With HSE06 hybrid DFT, we obtain for a defect pair of a W-for-Hf substitution and a vacancy on the Hf sublattice in monoclinic hafnium oxide [P2₁/c] (charge -1, spin 1/2, about C1 symmetry, nucleus: Hf with 7 O at 2.04 to 2.24 Å, 2.22 Å from the atom with the most spin) (remark: this charge is never the stable one; the isotropic part lacks core polarization) a hafnium-177 hyperfine interaction tensor eigenvalue closest to zero of -16.5 MHz, a ¹⁷⁷Hf A-tensor eigenvalue of intermediate magnitude of -17.3 MHz and a largest-magnitude principal value of the ¹⁷⁷Hf hyperfine tensor of -18.8 MHz.